triclinic SnRhF₆ in #2 was studied in r2SCAN, where its E_hull equals 53 meV atom⁻¹, its cohesive energy of the solid equals 3.94 eV per atom, its ρ equals 5.05 g/cm3 and its formation enthalpy with spin-orbit coupling equals -2.189 eV per atom.
YCu2ZnGa in Imm2 was studied in r2SCAN, where its ε1 at 633 nm equals -12 and its imaginary permittivity ε″ at 633 nm equals 7.7.
hexagonal InNiSc₃ in #194 was studied in r2SCAN, where its average volume per atom equals 21.2 A^3/atom.
Li13Cd3 in Amm2 was studied in r2SCAN, where its E_form equals -0.12 eV per atom.
Within r2SCAN, rhombohedral ScY₃La₄S₈ in #166 is found to have a spectral reflectance R(λ) at 450 nm of 24 %, a spectral reflectance R(λ) at 550 nm of 44 %, a spectral reflectance R(λ) at 633 nm of 69 % and a spectral reflectance R(λ) at 650 nm of 73 %.
orthorhombic ordered LaGa₀.₅Al₁.₅ in #25 was studied in r2SCAN, where its interband contribution to ε2 at 3 eV equals 13 and its interband contribution to ε2 at 5 eV equals 9.6.
CuAu-type copper indium sulfide was studied in GW (G0W0 from r2SCAN), where its Z(VBM) equals 0.64 and its quasiparticle weight at the conduction band minimum equals 0.71.
AgPdBr4 in C2/c was studied in r2SCAN+rVV10, where its b-axis hole effective mass equals 1.0 m0, its mh* (14° from a*) equals 1.6 m0 and its hole effective mass at 14° from the c axis equals 2.7 m0.
orthorhombic Ga₂SeS₂ in #44 was studied in r2SCAN, where its closest Ga–S contact distance equals 2.33 angstrom and its closest Ga–Se contact distance equals 2.33 angstrom.
Within r2SCAN, monoclinic ZrHfC in #12 is found to have a reflection dip wavelength λ_dip of 440 nm and a reflectivity at the dip wavelength of 34 %.
Within r2SCAN+rVV10, CrSeS in P-3m1 is found to have an effective mass of electrons of 2.00 m0.
tetragonal Pd₂VNb in #123 was studied in r2SCAN, where its per-atom electron population of the occupied Nb(4d) states equals 4.3, its EF-referenced center of mass of the occupied Nb 4d partial DOS equals -2.38 eV, its per-atom electron population of the occupied V(3d) states equals 3.8, its EF-referenced center of mass of the occupied V 3d partial DOS equals -1.46 eV, its per-atom electron population of the occupied Pd(4d) states equals 9.1 and its EF-referenced center of mass of the occupied Pd 4d partial DOS equals -3.83 eV.
Ta2V3Mn in P63/mmc was studied in r2SCAN, where its average volume per atom equals 14.4 A^3/atom.
tetragonal IrNi in #129 was studied in r2SCAN, where its magnitude of the spin contribution to the nickel magnetic moment in the presence of SOC equals 0.76 Bohr magnetons and its magnitude of the spin contribution to the iridium magnetic moment in the presence of SOC equals 0.24 Bohr magnetons.
Within r2SCAN, orthorhombic Ga₄MnY in #51 is found to have an average volume per atom of 17.6 A^3/atom.
monoclinic Nb₂Ta₂C₃ in #12 was studied in r2SCAN, where its per-atom electron population of the occupied Ta(5d) states equals 3.8, its per-atom electron population of the occupied Nb(4d) states equals 4.1, its EF-referenced center of mass of the occupied Nb 4d partial DOS equals -3.45 eV, its per-atom electron population of the occupied C(2p) states equals 3.3 and its EF-referenced center of mass of the occupied C 2p partial DOS equals -4.88 eV.
monoclinic Bi₈AuPt₂ in #12 was studied in r2SCAN+rVV10, where its ρλ along the worst axis equals 21.3 ×10⁻¹⁶ Ω m².
Within r2SCAN+rVV10, triclinic C₇H₈O₉PbS in #2 is found to have a B/G ratio of 2.69, a longitudinal sound velocity of 3.70 km/s, a vt of 1.84 km/s, a mean sound speed of 2.07 km/s, a Debye temperature of 288 K and a lower limit of lattice thermal conductivity of 0.90 W m-1 K-1.
Within r2SCAN+rVV10, triclinic C₁₀H₁₇N₃O₅ in #2 is found to have an average partial charge on carbon by Bader partitioning of 0.52 e, an average partial charge on hydrogen by Bader partitioning of 0.29 e, an average partial charge on oxygen by Bader partitioning of -1.27 e and an average partial charge on nitrogen by Bader partitioning of -1.23 e.
Within r2SCAN, Sc2AuGe2 in P4/mbm is found to have an interband contribution to ε2 at 3 eV of 13 and an interband contribution to ε2 at 5 eV of 8.7.
AgCuHgSiSe4 in I-4 was studied in r2SCAN+SOC, where its r2SCAN Eg w/ SOC equals 0.13 eV.
Within r2SCAN, orthorhombic Pt₆Fe₅Ge in #71 is found to have a d ln μ/d ln V of the magnetic moment μ of 0.34 and a bulk modulus of elasticity of 212 GPa.
tetragonal SnLaCa in #129 was studied in r2SCAN, where its spontaneous magnetization equals 0.12 T and its DOS spin polarization at EF equals 90 %.
Within r2SCAN, orthorhombic TiZrSb in #62 is found to have a max. atomic-sphere spin moment ms of 0.67 Bohr magnetons and an energy of the lowest competing magnetic order relative to the lowest altermagnetic order of -24 meV per magnetic atom.